Relaxed structures from a DFT study of an adlayer of NH3 on Al/Cu-terminated θ-CuAl2(101)

They can include metastable forms and reference structures, such as a clean host or a free molecule. Learned potentials proposed many of the starting structures, and made any amorphous part.

A slab (Al48Cu24H3N), relaxed in rev-vdW-DF2 with the first 30 atoms held:
76
Lattice="12.0884 0 0 -3.0221 11.6434 0 0 0 22.5" pbc="T T F"
Al 3.979 2.763 6
Al 10.023 2.763 6
Al 0.957 6.644 6
Al 7.001 6.644 6
Al -2.065 10.525 6
Al 3.979 10.525 6
Cu 0 1.254 6.348
Cu 6.044 1.254 6.348
Cu 3.022 5.135 6.348
Cu 9.066 5.135 6.348
Cu 0 9.016 6.348
Cu 6.044 9.016 6.348
Al 0.957 3.626 6.696
Al 7.001 3.626 6.696
Al 3.979 7.507 6.696
Al 10.023 7.507 6.696
Al 0.957 11.388 6.696
Al 7.001 11.388 6.696
Al 2.065 1.235 7.896
Al 8.11 1.235 7.896
Al -0.957 5.116 7.896
Al 5.088 5.116 7.896
Al 2.065 8.997 7.896
Al 8.11 8.997 7.896
Cu 3.022 3.607 8.244
Cu 9.066 3.607 8.244
Cu 0 7.488 8.244
Cu 6.044 7.488 8.244
Cu 3.022 11.369 8.244
Cu 9.066 11.369 8.244
Al 5.075 2.084 8.591
Al 11.107 2.077 8.582
Al 2.046 5.966 8.588
Al 8.098 5.953 8.607
Al 5.068 9.845 8.59
Al -0.967 9.851 8.593
Al 0.968 3.558 9.726
Al 10.021 7.473 9.733
Al 7.015 3.563 9.762
Al 3.99 7.45 9.761
Al 0.975 11.328 9.768
Al 7.008 11.331 9.755
Cu 3.015 2.038 10.148
Cu 9.053 2.042 10.147
Cu 9.043 9.815 10.131
Cu -0.02 5.943 10.17
Cu 6.045 5.929 10.154
Cu 3.01 9.802 10.15
Al 0.961 0.498 10.505
Al 7.011 0.49 10.511
Al 4.03 4.353 10.499
Al 10.019 4.39 10.528
Al 0.964 8.272 10.492
Al 7.011 8.261 10.503
Al 11.084 1.992 11.644
Al 2.067 5.851 11.575
Al -1.025 9.769 11.644
Al 5.056 1.998 11.655
Al 8.113 5.907 11.686
Al 5.037 9.749 11.657
Cu 3.045 0.425 12.035
Cu 9.088 0.419 12.035
Cu 0.026 4.291 11.973
Cu 6.095 4.32 12.043
Cu 3.024 8.175 12.05
Cu 9.08 8.206 12.015
Al 1.664 2.522 12.33
Al 7.723 2.52 12.342
Al 4.709 6.417 12.339
Al -1.216 6.582 12.321
Al 1.66 10.269 12.348
Al 7.711 10.278 12.344
H 0.63 7.556 13.86
N -0.243 7.047 14.094
H 0.025 6.216 14.636
H -0.813 7.661 14.69

A slab (Al48Cu24H3N), relaxed in rev-vdW-DF2 with the first 30 atoms held:
76
Lattice="12.0884 0 0 -3.0221 11.6434 0 0 0 22.5" pbc="T T F"
Al 3.979 2.763 6
Al 10.023 2.763 6
Al 0.957 6.644 6
Al 7.001 6.644 6
Al -2.065 10.525 6
Al 3.979 10.525 6
Cu 0 1.254 6.348
Cu 6.044 1.254 6.348
Cu 3.022 5.135 6.348
Cu 9.066 5.135 6.348
Cu 0 9.016 6.348
Cu 6.044 9.016 6.348
Al 0.957 3.626 6.696
Al 7.001 3.626 6.696
Al 3.979 7.507 6.696
Al 10.023 7.507 6.696
Al 0.957 11.388 6.696
Al 7.001 11.388 6.696
Al 2.065 1.235 7.896
Al 8.11 1.235 7.896
Al -0.957 5.116 7.896
Al 5.088 5.116 7.896
Al 2.065 8.997 7.896
Al 8.11 8.997 7.896
Cu 3.022 3.607 8.244
Cu 9.066 3.607 8.244
Cu 0 7.488 8.244
Cu 6.044 7.488 8.244
Cu 3.022 11.369 8.244
Cu 9.066 11.369 8.244
Al 5.063 2.079 8.586
Al 11.117 2.087 8.596
Al 2.054 5.966 8.587
Al 8.093 5.963 8.584
Al -0.98 9.843 8.582
Al 5.066 9.845 8.591
Al 7 3.568 9.729
Al 0.96 11.329 9.741
Al 0.986 3.562 9.762
Al 3.989 7.448 9.755
Al 10.028 7.448 9.751
Al 6.999 11.328 9.753
Cu 9.03 2.031 10.128
Cu -0.011 5.921 10.143
Cu 6.029 5.93 10.135
Cu 3.005 9.816 10.144
Cu 9.036 9.798 10.143
Cu 3.047 2.04 10.2
Al 0.931 0.487 10.482
Al 4.025 4.323 10.545
Al 10.031 4.375 10.492
Al 0.978 8.243 10.496
Al 6.993 8.261 10.505
Al 6.881 0.561 10.595
Al 11.05 2 11.647
Al 2.038 5.863 11.625
Al 8.08 5.89 11.63
Al -1.023 9.707 11.635
Al 5.034 9.776 11.627
Cu 2.96 0.352 11.99
Cu 9.06 0.43 12.024
Al 4.987 2.022 11.994
Cu 0.013 4.309 12.025
Cu 6.105 4.341 12.012
Cu 3.048 8.182 12.025
Cu 9.067 8.185 12.032
Al 1.593 2.465 12.323
Al 7.803 2.619 12.286
Al -1.346 6.42 12.335
Al 4.688 6.391 12.34
Al 1.646 10.268 12.318
Al 7.69 10.285 12.342
N 4.767 2.082 14.089
H 4.094 1.39 14.443
H 4.45 3.018 14.372
H 5.678 1.921 14.539

A slab (Al48Cu24H12N4), relaxed in rev-vdW-DF2 with the first 30 atoms held:
88
Lattice="12.0884 0 0 -3.0221 11.6434 0 0 0 22.5" pbc="T T F"
Al 3.979 2.763 6
Al 10.023 2.763 6
Al 0.957 6.644 6
Al 7.001 6.644 6
Al -2.065 10.525 6
Al 3.979 10.525 6
Cu 0 1.254 6.348
Cu 6.044 1.254 6.348
Cu 3.022 5.135 6.348
Cu 9.066 5.135 6.348
Cu 0 9.016 6.348
Cu 6.044 9.016 6.348
Al 0.957 3.626 6.696
Al 7.001 3.626 6.696
Al 3.979 7.507 6.696
Al 10.023 7.507 6.696
Al 0.957 11.388 6.696
Al 7.001 11.388 6.696
Al 2.065 1.235 7.896
Al 8.11 1.235 7.896
Al -0.957 5.116 7.896
Al 5.088 5.116 7.896
Al 2.065 8.997 7.896
Al 8.11 8.997 7.896
Cu 3.022 3.607 8.244
Cu 9.066 3.607 8.244
Cu 0 7.488 8.244
Cu 6.044 7.488 8.244
Cu 3.022 11.369 8.244
Cu 9.066 11.369 8.244
Al 5.074 2.079 8.591
Al 11.118 2.079 8.591
Al 2.06 5.969 8.603
Al 8.105 5.969 8.603
Al -0.97 9.848 8.585
Al 5.074 9.848 8.585
Al 0.948 3.598 9.726
Al 6.993 3.598 9.726
Al 0.977 11.326 9.738
Al 7.021 11.325 9.738
Al 3.996 7.462 9.775
Al 10.04 7.462 9.775
Cu 3.016 9.806 10.135
Cu 9.06 9.806 10.135
Cu 3.034 2.071 10.168
Cu 9.078 2.071 10.167
Cu 0.002 5.957 10.167
Cu 6.046 5.957 10.167
Al 1.005 0.507 10.52
Al 7.049 0.507 10.52
Al 4.032 4.407 10.504
Al 10.076 4.406 10.503
Al 0.985 8.276 10.501
Al 7.03 8.276 10.501
Al 5.172 2.03 11.602
Al 11.216 2.03 11.603
Al 2.091 5.884 11.628
Al 8.136 5.884 11.628
Al -0.999 9.789 11.625
Al 5.045 9.788 11.625
Cu 3.095 0.45 11.995
Cu 9.138 0.449 11.994
Cu 0.026 4.346 12.048
Cu 6.07 4.346 12.048
Cu 3.054 8.188 12.055
Cu 9.099 8.188 12.055
Al 1.943 2.855 12.3
Al 7.985 2.852 12.3
Al 1.71 10.305 12.326
Al 7.754 10.305 12.326
Al -1.127 6.598 12.406
Al 4.918 6.599 12.407
H 3.881 3.744 13.778
H 9.922 3.744 13.778
H 0.807 7.775 13.753
H 6.854 7.774 13.753
N 2.997 3.263 14.049
N 9.039 3.262 14.048
N -0.082 7.337 14.071
N 5.964 7.337 14.071
H 3.255 2.406 14.555
H 9.298 2.405 14.554
H -0.626 8.056 14.564
H 5.421 8.057 14.564
H 2.469 3.884 14.674
H 8.509 3.881 14.674
H 0.158 6.585 14.727
H 6.202 6.585 14.727

A slab (Al48Cu24H12N4), relaxed in rev-vdW-DF2 with the first 30 atoms held:
88
Lattice="12.0884 0 0 -3.0221 11.6434 0 0 0 22.5" pbc="T T F"
Al 3.979 2.763 6
Al 10.023 2.763 6
Al 0.957 6.644 6
Al 7.001 6.644 6
Al -2.065 10.525 6
Al 3.979 10.525 6
Cu 0 1.254 6.348
Cu 6.044 1.254 6.348
Cu 3.022 5.135 6.348
Cu 9.066 5.135 6.348
Cu 0 9.016 6.348
Cu 6.044 9.016 6.348
Al 0.957 3.626 6.696
Al 7.001 3.626 6.696
Al 3.979 7.507 6.696
Al 10.023 7.507 6.696
Al 0.957 11.388 6.696
Al 7.001 11.388 6.696
Al 2.065 1.235 7.896
Al 8.11 1.235 7.896
Al -0.957 5.116 7.896
Al 5.088 5.116 7.896
Al 2.065 8.997 7.896
Al 8.11 8.997 7.896
Cu 3.022 3.607 8.244
Cu 9.066 3.607 8.244
Cu 0 7.488 8.244
Cu 6.044 7.488 8.244
Cu 3.022 11.369 8.244
Cu 9.066 11.369 8.244
Al 5.068 2.079 8.581
Al 11.123 2.087 8.591
Al 2.063 5.968 8.587
Al 8.073 5.965 8.585
Al -0.965 9.842 8.595
Al 5.075 9.85 8.59
Al 7.026 3.553 9.714
Al 10.029 7.45 9.741
Al 3.996 7.472 9.75
Al 0.967 11.344 9.749
Al 0.974 3.57 9.759
Al 7.014 11.335 9.768
Cu 3.008 2.043 10.13
Cu 9.062 2.033 10.133
Cu -0.011 5.929 10.134
Cu 6.005 5.961 10.224
Cu 3.022 9.825 10.164
Cu 9.081 9.829 10.173
Al 0.989 0.501 10.492
Al 7.033 0.495 10.494
Al 3.987 4.39 10.518
Al 10.071 4.356 10.498
Al 1.013 8.273 10.503
Al 7.046 8.29 10.493
Al 5.033 1.994 11.621
Al 11.077 2.008 11.642
Al 2.049 5.933 11.56
Al 8.13 5.872 11.55
Al -0.899 9.749 11.62
Al 5.121 9.765 11.604
Cu 6.142 4.261 11.942
Cu 3.045 0.421 12.043
Cu 0.054 4.325 12.042
Cu 3.106 8.187 12.017
Cu 9.097 8.202 12.027
Cu 9.1 0.414 12.056
Al 1.673 2.503 12.322
Al 7.737 2.484 12.339
Al -1.321 6.434 12.32
Al 1.87 10.467 12.34
Al 7.937 10.479 12.381
Al 4.773 6.453 12.551
H 6.794 7.833 13.454
H -2.21 11.609 13.75
H 3.349 4.628 13.764
H 3.769 11.512 13.8
N 6.084 7.258 13.959
N 4.101 5.229 14.143
N 2.866 11.073 14.071
N 9.009 11.131 14.065
H 4.831 4.592 14.495
H 6.621 6.565 14.498
H 5.341 0.126 14.593
H 11.489 0.161 14.62
H 5.603 7.893 14.61
H 3.074 10.274 14.682
H 9.292 10.346 14.664
H 3.691 5.75 14.931

A slab (Al48Cu24H12N4), relaxed in rev-vdW-DF2 with the first 30 atoms held:
88
Lattice="12.0884 0 0 -3.0221 11.6434 0 0 0 22.5" pbc="T T F"
Al 3.979 2.763 6
Al 10.023 2.763 6
Al 0.957 6.644 6
Al 7.001 6.644 6
Al -2.065 10.525 6
Al 3.979 10.525 6
Cu 0 1.254 6.348
Cu 6.044 1.254 6.348
Cu 3.022 5.135 6.348
Cu 9.066 5.135 6.348
Cu 0 9.016 6.348
Cu 6.044 9.016 6.348
Al 0.957 3.626 6.696
Al 7.001 3.626 6.696
Al 3.979 7.507 6.696
Al 10.023 7.507 6.696
Al 0.957 11.388 6.696
Al 7.001 11.388 6.696
Al 2.065 1.235 7.896
Al 8.11 1.235 7.896
Al -0.957 5.116 7.896
Al 5.088 5.116 7.896
Al 2.065 8.997 7.896
Al 8.11 8.997 7.896
Cu 3.022 3.607 8.244
Cu 9.066 3.607 8.244
Cu 0 7.488 8.244
Cu 6.044 7.488 8.244
Cu 3.022 11.369 8.244
Cu 9.066 11.369 8.244
Al 5.073 2.085 8.582
Al 11.112 2.078 8.579
Al 2.03 5.951 8.602
Al 8.104 5.974 8.584
Al 5.089 9.847 8.601
Al -0.975 9.856 8.583
Al 0.984 3.544 9.717
Al 7.019 3.564 9.734
Al 3.968 7.471 9.718
Al 10.037 7.477 9.776
Al 0.971 11.331 9.76
Al 7.026 11.333 9.775
Cu 3.029 2.032 10.141
Cu 9.051 2.035 10.133
Cu 3.028 9.819 10.132
Cu 6.028 5.948 10.153
Cu -0.023 5.967 10.232
Cu 9.055 9.818 10.166
Al 0.983 0.497 10.492
Al 7.022 0.487 10.514
Al 4.025 4.368 10.521
Al 10.069 4.37 10.502
Al 1.014 8.273 10.477
Al 7.023 8.307 10.503
Al 8.131 5.914 11.493
Al 11.094 2.009 11.607
Al 2.146 5.897 11.592
Al -0.977 9.742 11.59
Al 5.046 1.993 11.66
Al 5.078 9.78 11.673
Cu 0.129 4.282 11.948
Cu 9.117 0.418 12.035
Cu 6.105 4.314 11.991
Cu 3.056 8.214 12.04
Cu 3.04 0.412 12.057
Cu 9.102 8.18 12.053
Al 1.706 2.498 12.335
Al 7.707 2.492 12.324
Al 4.926 6.672 12.302
Al 1.715 10.312 12.322
Al 7.903 10.411 12.409
Al -1.263 6.475 12.549
H 0.752 7.845 13.493
H 9.398 4.632 13.74
H -2.264 11.627 13.741
H 6.856 7.589 13.778
N 0.028 7.271 13.977
N 10.168 5.213 14.119
N 5.95 7.15 14.051
N 8.946 11.173 14.065
H 10.898 4.554 14.43
H 0.55 6.571 14.522
H 11.413 0.239 14.559
H 6.16 6.318 14.616
H 5.425 7.826 14.62
H -0.46 7.904 14.624
H 9.204 10.427 14.722
H 9.789 5.712 14.937

A slab (Al48Cu24H12N4), relaxed in rev-vdW-DF2 with the first 30 atoms held:
88
Lattice="12.0884 0 0 -3.0221 11.6434 0 0 0 22.5" pbc="T T F"
Al 3.979 2.763 6
Al 10.023 2.763 6
Al 0.957 6.644 6
Al 7.001 6.644 6
Al -2.065 10.525 6
Al 3.979 10.525 6
Cu 0 1.254 6.348
Cu 6.044 1.254 6.348
Cu 3.022 5.135 6.348
Cu 9.066 5.135 6.348
Cu 0 9.016 6.348
Cu 6.044 9.016 6.348
Al 0.957 3.626 6.696
Al 7.001 3.626 6.696
Al 3.979 7.507 6.696
Al 10.023 7.507 6.696
Al 0.957 11.388 6.696
Al 7.001 11.388 6.696
Al 2.065 1.235 7.896
Al 8.11 1.235 7.896
Al -0.957 5.116 7.896
Al 5.088 5.116 7.896
Al 2.065 8.997 7.896
Al 8.11 8.997 7.896
Cu 3.022 3.607 8.244
Cu 9.066 3.607 8.244
Cu 0 7.488 8.244
Cu 6.044 7.488 8.244
Cu 3.022 11.369 8.244
Cu 9.066 11.369 8.244
Al 5.082 2.082 8.6
Al 11.119 2.082 8.594
Al 2.054 5.975 8.587
Al 8.106 5.961 8.603
Al -0.968 9.838 8.592
Al 5.076 9.855 8.582
Al 0.955 3.596 9.738
Al 0.969 11.332 9.738
Al 7.019 3.578 9.771
Al 3.997 7.453 9.757
Al 10.037 7.461 9.765
Al 7.017 11.339 9.755
Cu 6.049 5.928 10.143
Cu 9.069 9.816 10.138
Cu 3.025 2.067 10.162
Cu 9.082 2.071 10.176
Cu -0.01 5.956 10.153
Cu 3.025 9.822 10.165
Al 1.008 0.503 10.523
Al 7.057 0.516 10.503
Al 4.038 4.377 10.49
Al 10.048 4.421 10.513
Al 7.062 8.242 10.502
Al 0.97 8.308 10.518
Al 5.142 2.014 11.604
Al 11.191 2.016 11.613
Al 2.047 5.877 11.581
Al 5.108 9.748 11.571
Al -0.951 9.812 11.645
Al 8.117 5.917 11.66
Cu 3.098 0.443 12.008
Cu 9.106 0.448 12.04
Cu 0.013 4.339 12.034
Cu 3.04 8.195 12.03
Cu 9.133 8.209 12.042
Cu 6.095 4.318 12.064
Al 1.862 2.747 12.315
Al 4.722 6.421 12.333
Al 7.76 10.318 12.329
Al 7.98 2.756 12.39
Al -1.111 6.61 12.393
Al 1.921 10.51 12.373
H 6.915 0.004 13.691
H 9.929 3.899 13.725
H 0.829 7.786 13.722
H 3.795 3.717 13.782
N 3.057 11.124 14.031
N 2.888 3.285 14.053
N 9.061 3.426 14.057
N -0.059 7.354 14.053
H -0.604 8.079 14.535
H 3.093 2.466 14.639
H 2.359 3.974 14.602
H 8.518 4.105 14.604
H 3.4 10.32 14.572
H 5.546 0.102 14.651
H 9.346 2.649 14.666
H 0.182 6.612 14.72

A slab (Al48Cu24H18N6), relaxed in rev-vdW-DF2 with the first 30 atoms held:
96
Lattice="12.0884 0 0 -3.0221 11.6434 0 0 0 22.5" pbc="T T F"
Al 3.979 2.763 6
Al 10.023 2.763 6
Al 0.957 6.644 6
Al 7.001 6.644 6
Al -2.065 10.525 6
Al 3.979 10.525 6
Cu 0 1.254 6.348
Cu 6.044 1.254 6.348
Cu 3.022 5.135 6.348
Cu 9.066 5.135 6.348
Cu 0 9.016 6.348
Cu 6.044 9.016 6.348
Al 0.957 3.626 6.696
Al 7.001 3.626 6.696
Al 3.979 7.507 6.696
Al 10.023 7.507 6.696
Al 0.957 11.388 6.696
Al 7.001 11.388 6.696
Al 2.065 1.235 7.896
Al 8.11 1.235 7.896
Al -0.957 5.116 7.896
Al 5.088 5.116 7.896
Al 2.065 8.997 7.896
Al 8.11 8.997 7.896
Cu 3.022 3.607 8.244
Cu 9.066 3.607 8.244
Cu 0 7.488 8.244
Cu 6.044 7.488 8.244
Cu 3.022 11.369 8.244
Cu 9.066 11.369 8.244
Al 5.071 2.079 8.577
Al 11.115 2.079 8.578
Al 2.043 5.971 8.585
Al 8.087 5.971 8.585
Al -0.963 9.853 8.585
Al 5.081 9.853 8.585
Al 0.985 3.552 9.71
Al 7.029 3.552 9.71
Al 3.989 7.48 9.758
Al 10.033 7.48 9.758
Al 0.979 11.329 9.773
Al 7.023 11.329 9.773
Cu 3.022 2.028 10.129
Cu 9.066 2.028 10.129
Cu -0.043 5.967 10.213
Cu 6.001 5.967 10.213
Cu 3.034 9.828 10.162
Cu 9.078 9.828 10.162
Al 1.001 0.487 10.496
Al 7.045 0.487 10.496
Al 4.024 4.364 10.504
Al 10.069 4.364 10.505
Al 1.013 8.306 10.485
Al 7.057 8.306 10.484
Al 2.101 5.924 11.482
Al 8.146 5.925 11.482
Al 5.048 1.998 11.619
Al 11.092 1.999 11.619
Al -0.923 9.759 11.608
Al 5.121 9.759 11.607
Cu 0.136 4.276 11.943
Cu 6.18 4.276 11.942
Cu 3.079 8.198 12.044
Cu 9.124 8.198 12.044
Cu 3.073 0.405 12.057
Cu 9.117 0.405 12.057
Al 1.699 2.47 12.326
Al 7.742 2.469 12.326
Al 1.906 10.451 12.391
Al 7.951 10.452 12.391
Al -1.252 6.482 12.519
Al 4.79 6.481 12.519
H 0.792 7.822 13.465
H 6.835 7.821 13.464
H 3.356 4.653 13.735
H 9.402 4.654 13.735
H -2.189 11.591 13.76
H 3.854 11.591 13.761
N 0.035 7.286 13.948
N 6.078 7.284 13.948
N 4.141 5.22 14.102
N 10.185 5.223 14.102
N 2.951 11.175 14.068
N 8.996 11.175 14.068
H -1.172 4.555 14.393
H 4.872 4.55 14.388
H 5.436 0.264 14.549
H 11.482 0.265 14.549
H 0.517 6.589 14.532
H 6.56 6.586 14.531
H -0.457 7.954 14.557
H 5.586 7.952 14.557
H 3.161 10.415 14.726
H 9.206 10.416 14.726
H 3.791 5.722 14.931
H 9.831 5.726 14.93

A slab (Al48Cu24H18N6), relaxed in rev-vdW-DF2 with the first 30 atoms held:
96
Lattice="12.0884 0 0 -3.0221 11.6434 0 0 0 22.5" pbc="T T F"
Al 3.979 2.763 6
Al 10.023 2.763 6
Al 0.957 6.644 6
Al 7.001 6.644 6
Al -2.065 10.525 6
Al 3.979 10.525 6
Cu 0 1.254 6.348
Cu 6.044 1.254 6.348
Cu 3.022 5.135 6.348
Cu 9.066 5.135 6.348
Cu 0 9.016 6.348
Cu 6.044 9.016 6.348
Al 0.957 3.626 6.696
Al 7.001 3.626 6.696
Al 3.979 7.507 6.696
Al 10.023 7.507 6.696
Al 0.957 11.388 6.696
Al 7.001 11.388 6.696
Al 2.065 1.235 7.896
Al 8.11 1.235 7.896
Al -0.957 5.116 7.896
Al 5.088 5.116 7.896
Al 2.065 8.997 7.896
Al 8.11 8.997 7.896
Cu 3.022 3.607 8.244
Cu 9.066 3.607 8.244
Cu 0 7.488 8.244
Cu 6.044 7.488 8.244
Cu 3.022 11.369 8.244
Cu 9.066 11.369 8.244
Al 5.071 2.071 8.582
Al 11.126 2.094 8.582
Al 2.073 5.984 8.583
Al 8.076 5.956 8.598
Al -0.956 9.848 8.593
Al 5.078 9.856 8.586
Al 7.02 3.559 9.71
Al 10.025 7.458 9.74
Al 0.98 3.575 9.753
Al 4.006 7.486 9.78
Al 0.982 11.336 9.773
Al 7.014 11.342 9.76
Cu 3.031 2.042 10.137
Cu 9.071 2.058 10.147
Cu 0.001 5.948 10.154
Cu 6.023 5.966 10.227
Cu 3.036 9.836 10.162
Cu 9.083 9.828 10.157
Al 1.033 0.485 10.488
Al 7.041 0.535 10.52
Al 4.045 4.364 10.512
Al 10.075 4.402 10.501
Al 1.025 8.299 10.492
Al 7.059 8.296 10.501
Al 2.106 5.923 11.496
Al 5.101 2.022 11.636
Al 11.138 1.999 11.561
Al 8.173 5.915 11.579
Al -0.902 9.769 11.604
Al 5.13 9.793 11.593
Cu 9.113 0.447 12.046
Cu 0.05 4.336 12.033
Cu 6.203 4.267 11.963
Cu 9.119 8.213 12.039
Cu 3.089 0.426 12.065
Cu 3.088 8.218 12.054
Al 1.707 2.532 12.315
Al 8.034 2.727 12.403
Al -1.075 6.669 12.356
Al 1.969 10.516 12.401
Al 7.948 10.494 12.361
Al 4.811 6.501 12.52
H 6.823 7.877 13.466
H 6.956 0.022 13.735
H 10.059 3.848 13.681
H 3.364 4.691 13.741
H 0.943 7.719 13.692
H -2.163 11.586 13.729
N 9.152 3.468 14.031
N 0.05 7.288 14.021
N 6.072 7.338 13.953
N 9.028 11.16 14.041
N 4.159 5.25 14.098
N 3.03 11.256 14.058
H 4.891 4.571 14.364
H 5.52 0.352 14.532
H 8.656 4.231 14.509
H 5.559 8.009 14.541
H 11.526 0.23 14.562
H 0.289 6.488 14.619
H 6.56 6.662 14.556
H -0.455 7.99 14.577
H 9.361 2.725 14.708
H 9.254 10.378 14.668
H 3.244 10.506 14.726
H 3.826 5.75 14.935

A slab (Al48Cu24H18N6), relaxed in rev-vdW-DF2 with the first 30 atoms held:
96
Lattice="12.0884 0 0 -3.0221 11.6434 0 0 0 22.5" pbc="T T F"
Al 3.979 2.763 6
Al 10.023 2.763 6
Al 0.957 6.644 6
Al 7.001 6.644 6
Al -2.065 10.525 6
Al 3.979 10.525 6
Cu 0 1.254 6.348
Cu 6.044 1.254 6.348
Cu 3.022 5.135 6.348
Cu 9.066 5.135 6.348
Cu 0 9.016 6.348
Cu 6.044 9.016 6.348
Al 0.957 3.626 6.696
Al 7.001 3.626 6.696
Al 3.979 7.507 6.696
Al 10.023 7.507 6.696
Al 0.957 11.388 6.696
Al 7.001 11.388 6.696
Al 2.065 1.235 7.896
Al 8.11 1.235 7.896
Al -0.957 5.116 7.896
Al 5.088 5.116 7.896
Al 2.065 8.997 7.896
Al 8.11 8.997 7.896
Cu 3.022 3.607 8.244
Cu 9.066 3.607 8.244
Cu 0 7.488 8.244
Cu 6.044 7.488 8.244
Cu 3.022 11.369 8.244
Cu 9.066 11.369 8.244
Al 5.085 2.089 8.592
Al 11.129 2.089 8.592
Al 2.063 5.97 8.592
Al 8.107 5.97 8.592
Al -0.959 9.851 8.592
Al 5.085 9.851 8.592
Al 0.973 3.586 9.761
Al 7.017 3.586 9.761
Al 3.995 7.467 9.761
Al 10.039 7.467 9.761
Al 0.973 11.348 9.761
Al 7.017 11.349 9.761
Cu 3.039 2.073 10.161
Cu 9.084 2.073 10.161
Cu 0.017 5.954 10.161
Cu 6.061 5.954 10.161
Cu 3.039 9.835 10.161
Cu 9.084 9.835 10.161
Al 1.026 0.527 10.509
Al 7.07 0.527 10.509
Al 4.048 4.408 10.509
Al 10.092 4.408 10.509
Al 1.026 8.29 10.509
Al 7.07 8.29 10.509
Al 5.15 2.038 11.592
Al 11.194 2.039 11.592
Al 2.128 5.92 11.592
Al 8.172 5.92 11.592
Al -0.894 9.801 11.592
Al 5.15 9.801 11.592
Cu 3.088 0.466 12.053
Cu 9.132 0.466 12.053
Cu 0.066 4.348 12.053
Cu 6.11 4.347 12.053
Cu 3.088 8.229 12.053
Cu 9.132 8.229 12.053
Al 1.966 2.791 12.374
Al 8.012 2.792 12.374
Al -1.055 6.673 12.374
Al 4.99 6.673 12.375
Al 1.968 10.555 12.375
Al 8.011 10.553 12.374
H 3.973 3.863 13.712
H 10.02 3.863 13.712
H 0.954 7.741 13.713
H 6.996 7.749 13.711
H -2.072 11.626 13.713
H 3.977 11.624 13.711
N 3.057 3.483 14.035
N 9.103 3.483 14.035
N 0.035 7.365 14.036
N 6.082 7.364 14.035
N 3.059 11.247 14.035
N 9.101 11.244 14.036
H 5.58 0.362 14.514
H 11.618 0.355 14.518
H 2.553 4.24 14.515
H 8.6 4.239 14.517
H -0.466 8.124 14.513
H 5.576 8.115 14.52
H 3.245 2.725 14.701
H 9.292 2.724 14.7
H 0.221 6.607 14.703
H 6.276 6.603 14.696
H 3.247 10.489 14.702
H 9.291 10.484 14.699

A slab (Al48Cu24H18N6), relaxed in rev-vdW-DF2 with the first 30 atoms held:
96
Lattice="12.0884 0 0 -3.0221 11.6434 0 0 0 22.5" pbc="T T F"
Al 3.979 2.763 6
Al 10.023 2.763 6
Al 0.957 6.644 6
Al 7.001 6.644 6
Al -2.065 10.525 6
Al 3.979 10.525 6
Cu 0 1.254 6.348
Cu 6.044 1.254 6.348
Cu 3.022 5.135 6.348
Cu 9.066 5.135 6.348
Cu 0 9.016 6.348
Cu 6.044 9.016 6.348
Al 0.957 3.626 6.696
Al 7.001 3.626 6.696
Al 3.979 7.507 6.696
Al 10.023 7.507 6.696
Al 0.957 11.388 6.696
Al 7.001 11.388 6.696
Al 2.065 1.235 7.896
Al 8.11 1.235 7.896
Al -0.957 5.116 7.896
Al 5.088 5.116 7.896
Al 2.065 8.997 7.896
Al 8.11 8.997 7.896
Cu 3.022 3.607 8.244
Cu 9.066 3.607 8.244
Cu 0 7.488 8.244
Cu 6.044 7.488 8.244
Cu 3.022 11.369 8.244
Cu 9.066 11.369 8.244
Al 5.066 2.082 8.58
Al 11.108 2.081 8.584
Al 2.068 5.976 8.573
Al 8.077 5.955 8.592
Al -0.962 9.849 8.599
Al 5.066 9.846 8.575
Al 7.041 3.545 9.716
Al 0.97 3.564 9.72
Al 10.014 7.47 9.72
Al 6.997 11.337 9.744
Al 3.998 7.479 9.768
Al 0.974 11.335 9.774
Cu 2.985 2.024 10.127
Cu -0.007 5.957 10.135
Cu 9.1 2.042 10.195
Cu 6.032 5.97 10.225
Cu 3.011 9.817 10.161
Cu 9.068 9.849 10.16
Al 7.022 0.476 10.472
Al 4.035 4.365 10.487
Al 1.007 8.291 10.484
Al 7.067 8.289 10.494
Al 0.88 0.558 10.561
Al 10.107 4.342 10.551
Al 2.118 5.931 11.47
Al 5.012 1.999 11.604
Al 8.203 5.893 11.575
Al 5.09 9.718 11.591
Al -0.929 9.766 11.586
Al 11.013 2.058 11.932
Cu 6.171 4.283 11.939
Cu 9.044 0.344 12.032
Cu 3.041 0.409 12.045
Cu 0.129 4.374 11.976
Cu 9.11 8.209 12.021
Cu 3.067 8.189 12.054
Al 7.641 2.41 12.313
Al 1.718 2.542 12.301
Al -1.097 6.669 12.317
Al 1.855 10.414 12.398
Al 7.939 10.488 12.367
Al 4.821 6.51 12.523
H 6.85 7.854 13.462
H 3.376 4.683 13.724
H 0.888 7.673 13.701
H 3.793 11.59 13.744
H -2.211 11.612 13.832
N 10.634 2.462 14.013
H 10.241 3.415 14.021
N 0.01 7.199 14.015
N 6.112 7.3 13.953
N 4.156 5.253 14.099
N 9.088 10.988 14.1
N 2.896 11.164 14.058
H 9.945 1.828 14.442
H 4.88 4.585 14.404
H -2.591 10.111 14.448
H 5.376 0.248 14.541
H 6.619 6.599 14.511
H -0.579 2.494 14.553
H 0.282 6.367 14.554
H -0.504 7.847 14.625
H 5.625 7.949 14.586
H 3.119 10.408 14.717
H 3.79 5.763 14.916
H 8.555 11.425 14.861
